First-principles data

r2SCAN run on Pb4O2SBr2 [C2/m, #12] finished: CBM effective mass = 0.29 m_e
PBEsol run on Ag2CrGaF8 [Cmmm] finished: CBM effective mass = 0.57 m_e
r2SCAN+D3(BJ) run on ordered InTe0.5Se0.5 [P63mc, #186] finished: CBM effective mass = 0.10 m_e
PBEsol run on NaSr3Sb2H [Immm, #71] finished: CBM effective mass = 0.67 m_e
r2SCAN+D3(BJ) run on Bi2SSeI2 [Pm, #6], sheet, 2 layers finished: CBM effective mass = 0.26 m_e
PBEsol run on BaCuO4 [P-1, #2] (remark: doubtful) finished: CBM effective mass = 2.21 m_e
PBEsol run on Rb10CuAuO4Te2 [I4/mmm, #139] finished: CBM effective mass = 0.54 m_e
r2SCAN+D4 run on Rb2KOCl [Cmcm, #63] finished: CBM effective mass = 0.42 m_e